First-principles data

Within LDA, CuNi4FeS8 (#216) (keeping the CuCr4FeS8 lattice) is found to have a D(E) averaged from about 0.4 eV below to about 0.4 eV above E_F of 0.669 states/eV per atom, a DOS spin polarization near E_F of -18.68 % and a largest on-site spin moment of 2.248 μB.